First-principles data

G-phase Ti6Co7Al16, V_Co^× center (site 1 of 2), relative to the pure elements, supercell of 29 atoms
functional: PET-OMat-S (machine-learned potential)
ΔE_f: 1.24 eV

Rb2MnCu2Te4 [C2/m, no. 12], (110) facet, 7.6 Å slab
functional: r²SCAN
average DOS within approximately ±0.2 eV of the Fermi level: 0.354 states/eV per atom
spin polarization near the Fermi level: 61.79 %
largest atomic spin magnetic moment: 3.863 μ_B